[harmonic transition-state theory on RPBE//rev-vdW-DF2] ring opening of adsorbed cyclo[C(CC)CHCH(O)CHCH] to CHCHCH(O)CHCCC* on Ru(10-11): log10 of the forward rate constant in s⁻¹ (200 °C) = 2.3, log10 of the forward rate constant in s⁻¹ (300 °C) = 4.3, log10 of the forward rate constant in s⁻¹ (400 °C) = 5.7, log10 of the backward rate constant in s⁻¹ (300 °C) = 6.9
[harmonic transition-state theory on rev-vdW-DF2] reaction MoHCp(CO)3* + O* → MoH(CO)3* + cyclo[CH(O)CHCHCHCH]* on Mo(110) (remark: this method missed its lab check on barriers; only an estimate, as no saddle converged): log10 of the forward rate constant in s⁻¹ (200 °C, per site at unit coverages) = -17.8, log10 of the forward rate constant in s⁻¹ (300 °C, per site at unit coverages) = -12.4, log10 of the forward rate constant in s⁻¹ (400 °C, per site at unit coverages) = -8.6, log10 of the backward rate constant in s⁻¹ (300 °C, per site at unit coverages) = -0.6